First-principles data

A complex of a vanadium-for-silicon substitution and a sulfur-for-carbon substitution in 4H-SiC (4H polytype, charge +1, spin 1, on the quasi-cubic site of C and the quasi-cubic site of Si, about C3v symmetry, nucleus: Si with 4 C at 1.85 to 1.93 Å, 2.71 Å from the atom with the most spin, mean of 3 alike) was studied in DD-PBE0 on HSE06 geometries (remark: the isotropic part lacks core polarization), where its ²⁹Si isotropic hyperfine coupling constant equals -18.6 MHz and its b(²⁹Si) (A∥ = a + 2b) equals -0.84 MHz. Within HSE06, a complex of a sodium interstitial and substitutional zinc (Naᵢ–Zn_Si) in Si (charge 0, spin 1/2, about Cs symmetry, nucleus: Si with 4 Si at 2.33 to 2.35 Å, 3.86 Å from the atom with the most spin) (remark: probably depends on the cell's size; the isotropic part lacks core polarization) is found to have a ²⁹Si isotropic hyperfine coupling constant of -6.49 MHz and a b(²⁹Si) (A∥ = a + 2b) of -4.18 MHz.